Calculated properties

r2SCAN meta-GGA gives the (10-10) facet of Y3Co8Sn4 in P6_3mc a work function of 2.99 eV. In the lab, OsSi (P213) shows a band gap of 0.34 eV (direct). HSE06, with r2SCAN's spin-orbit correction gives FeSi-type OsSi in P213 a calculated band gap in the cell of 0.82 eV. r2SCAN meta-GGA gives Na2CoSe2 in Ibam a density of 3.83 g/cm³, an energy above competing phases of -5 meV/atom and a cohesive energy of 3.30 eV/atom. AMSET (on r2SCAN's bands) predicts that YIn3Se6 in R3 has a mobility of electrons in the cell of 337.7 cm²/(V s) and a mobility of holes in the cell of 13.0 cm²/(V s).